Calculated properties

HISS predicts that an atomically thin sheet of WMoSSe$_3$ (space group P2$_1$/m, no. 11) (thickness of 2 layers) has an ionization potential (IP) of 5.53 eV.